Computed values

compound; case; functional; remark; result
a (001) superlattice of anatase TiO2 and SnO2; 3 and 1 cation planes in turn, stress-free; PBEsol; not checked against measurements; energy relative to 0.75 anatase TiO2 + 0.25 rutile SnO2 117.4 meV per formula unit
the gas-phase dissociative electron attachment e⁻ + GeCpCl3 → GeCl3 + Cp⁻; -; B2GP-PLYP-D3(BJ)//ωB97X-D3(BJ); not checked against measurements; thermochemical threshold at 0 K 0.86 eV
single Cu atom on unsupported 1H-phase MoSe2 monolayer with one Mo atom removed; -; RPBE on r²SCAN+rVV10 geometries; "not checked against measurements; leaving the opening costs more"; "activation energy for penetration of the sheet from the site where it lands 0.06 eV; energy barrier for passing through the monolayer from its lowest-energy site 0.10 eV"
two-atom system of uncharged F and Rb in free space; lowest state found, E(AB) − E(A) − E(B); scalar-relativistic ωB97M-V; not checked against measurements; "interaction energy ΔE_int at 0.45 Å 939.0 eV; interaction energy ΔE_int at 0.5 Å 700.5 eV; interaction energy ΔE_int at 0.6 Å 409.5 eV; interaction energy ΔE_int at 0.7 Å 240.6 eV; interaction energy ΔE_int at 0.8 Å 140.5 eV; interaction energy ΔE_int at 0.9 Å 82.94 eV"